Task: estimate the HSE06 on a learned potential's paths result for Cl diffusion via vacancies in monoclinic La3Si2O8Cl [C2/c] (ion charge: -1, path: the easiest).
Answer: barrier height for migration 0.88 eV

Q: What does RPA+ on HSE06's orbitals give for Be migration by the interstitial mechanism in SiGe (ordered zinc-blende, charge +2)?
A: The migration energy for three-dimensional diffusion is 0.04 eV.

Task: estimate the hybrid DFT (HSE06) result for Au hopping between interstitial positions in β-silicon nitride (q = -1) (remark: this method missed its lab check).
Answer: [0 0 1] migration barrier 0.16 eV

Q: What does DFT (r2SCAN) give for the Ge–vacancy pair moving on the Si sublattice in diamond-cubic silicon (q = 0) (remark: this method missed its lab check)?
A: The migration energy for three-dimensional diffusion is 0.56 eV.

Task: estimate the hybrid DFT (HSE06) result for B hopping between interstitial positions in 4H-silicon carbide (q = +3) (remark: this method missed its lab check).
Answer: migration energy within the (0 0 1) plane 1.50 eV

Q: What does DFT (r2SCAN) give for B hopping between interstitial positions in orthorhombic yttrium fluoride (q = +3) (remark: this method missed its lab check)?
A: The [0 1 0] migration barrier is 1.24 eV.

Q: What does RPA+ on r²SCAN's orbitals give for Cs diffusion via vacancies in rock-salt cesium fluoride (q = -1)?
A: The activation energy for one nearest-neighbor hop (4.25 Å) is 0.72 eV.

Q: What does DFT (r2SCAN) give for the Mo–vacancy pair moving on the Au sublattice in fcc gold [Fm-3m]?
A: The migration barrier in all three dimensions is 1.16 eV, the highest saddle-point energy for solute jumps is 1.16 eV, the Ea for diffusion is 1.55 eV, the vacancy formation energy E_f is 0.46 eV and the solute-vacancy binding energy (positive when binding is favorable) is 0.07 eV.

Q: What does CCSD(T) embedded in RPA+ give for F migration by the interstitial mechanism in InGaZnO4 (ordered crystalline, charge -1) (remark: this method missed its lab check)?
A: The [0 1 0] migration barrier is 1.07 eV.

Task: estimate the RPA+ on HSE06's orbitals result for F hopping between interstitial positions in α-quartz germanium dioxide (q = +1) (remark: this method missed its lab check).
Answer: [0 0 1] migration barrier 1.28 eV

Q: What does RPA+ on HSE06's orbitals give for Pt hopping between interstitial positions in β-gallium oxide (q = +2) (remark: this method missed its lab check)?
A: The [0 1 0] migration barrier is 1.41 eV.

Q: What does DFT (r2SCAN) give for Ta hopping between interstitial positions in zinc-blende boron arsenide [F-43m] (q = +1)?
A: The migration barrier in all three dimensions is 3.12 eV.

Q: What does RPA+ on HSE06's orbitals give for O migration by the vacancy mechanism in LiTaO3 (rhombohedral, charge +2) (remark: not checked against measurements)?
A: The migration energy for a next-nearest-neighbour jump of 2.79 Å is 1.28 eV.

Task: estimate the DFT (r2SCAN) result for In migration by the interstitial mechanism in HfO2 [P21/c] (monoclinic, charge +3).
Answer: migration barrier within the (-1 0 2) plane 2.39 eV and activation barrier for 3D migration (upper bound) 2.48 eV

Q: What does r²SCAN+rVV10 on a learned potential's paths give for Li hopping between interstitial positions in rhombohedral LiSc3Br8 [R-3m] (path: the easiest)?
A: The barrier height for migration is 0.38 eV.

Task: estimate the DFT (r2SCAN) result for V migration by the interstitial mechanism in BN (zinc-blende, charge +2, unpaired electrons: 3) (remark: If the spin changes on the way, to 1 unpaired electrons, the barrier in r2SCAN could be as low as 1.42 eV; If the spin changes on the way, to 1 unpaired electrons, the barrier in HSE06 could be as low as 1.44 eV; this method missed its lab check).
Answer: migration energy for three-dimensional diffusion 2.17 eV

Task: estimate the DFT (r2SCAN) result for the Mn–vacancy pair moving on the Rh sublattice in fcc rhodium [Fm-3m].
Answer: migration barrier in all three dimensions 1.79 eV, highest saddle-point energy for solute jumps 0.96 eV, Ea for diffusion 3.60 eV, vacancy formation energy E_f 1.81 eV and solute-vacancy binding energy (positive when binding is favorable) 0.00 eV

Q: What does hybrid DFT (HSE06) give for the O–vacancy pair moving on the N sublattice in wurtzite gallium nitride (q = +2) (remark: The guest and the vacancy have formal charges of one sign, so they may repel, and be kept together only by the definition; this method missed its lab check)?
A: The migration energy within the (0 0 1) plane is 4.08 eV.

Task: estimate the CCSD(T) embedded in RPA+ result for Ga hopping between interstitial positions in diamond-cubic carbon (q = +1) (remark: In earlier runs, with structures that HSE06 relaxed itself, its barrier was 3.43 eV, so r2SCAN's may not suit this or the later methods; The program warned of embedding_orbital_count_uncertain).
Answer: [0 1 1] migration barrier 3.42 eV

Q: What does r²SCAN on a learned potential's paths give for Cu migration by the interstitial mechanism in Cu3AsS4 [Pmn21] (charge: 1, path: the easiest)?
A: The barrier height for migration is 0.08 eV.

Q: What does CCSD(T) embedded in RPA+ give for Na migration by the vacancy mechanism in NaBr (rock-salt, charge -1)?
A: The activation energy for one nearest-neighbor hop (4.21 Å) is 0.61 eV.

Q: What does hybrid DFT (HSE06) give for the Ga–vacancy pair moving on the Be sublattice in wurtzite beryllium oxide [P63mc] (q = -1)?
A: The migration barrier within the (0 0 1) plane is 1.80 eV and the highest saddle-point energy for solute jumps is 0.70 eV.

Task: estimate the DFT (r2SCAN) result for O diffusion via vacancies in rock-salt strontium oxide (q = +2) (remark: not checked against measurements).
Answer: activation energy for one nearest-neighbor hop (3.65 Å) 1.58 eV

Task: estimate the r²SCAN+U on a learned potential's paths result for La migration by the interstitial mechanism in LaVO3 [P21/c] (charge: 3, path: the easiest).
Answer: barrier height for migration 1.18 eV

Task: estimate the RPA+ on r²SCAN's orbitals result for O migration by the interstitial mechanism in GaP (zinc-blende, charge 0).
Answer: migration energy for three-dimensional diffusion 2.33 eV

Q: What does DFT (r2SCAN) give for Ga hopping between interstitial positions in diamond-cubic germanium (q = +1)?
A: The migration energy for three-dimensional diffusion is 1.13 eV.

Task: estimate the r²SCAN on a learned potential's paths result for O diffusion via vacancies in trigonal BaZrWO6 [P-31c] (ion charge: -2, path: the easiest).
Answer: barrier height for migration 1.09 eV

Q: What does RPA+ on HSE06's orbitals give for Cl hopping between interstitial positions in zinc-blende indium phosphide (q = -1) (remark: not checked against measurements)?
A: The migration energy for three-dimensional diffusion is 0.91 eV.

Q: What does DFT (r2SCAN) give for Ge migration by the interstitial mechanism in ZnSe (zinc-blende, charge 0) (remark: this method missed its lab check)?
A: The migration energy for three-dimensional diffusion is 0.57 eV.

Task: estimate the DFT (r2SCAN) result for Sn migration by the vacancy mechanism in YOF (rhombohedral, on Y's site, paired with a vacancy of Y, charge -2) (remark: this method missed its lab check).
Answer: migration energy within the (0 0 1) plane 3.24 eV

Q: What does RPA+ on HSE06's orbitals give for N migration by the interstitial mechanism in ZnO (wurtzite, charge +1, unpaired electrons: 2) (remark: this method missed its lab check)?
A: The migration energy for three-dimensional diffusion is 2.80 eV.

Task: estimate the hybrid DFT (HSE06) result for Li hopping between interstitial positions in zinc-blende ZnS (q = +1) (remark: this method missed its lab check).
Answer: migration energy for three-dimensional diffusion 0.60 eV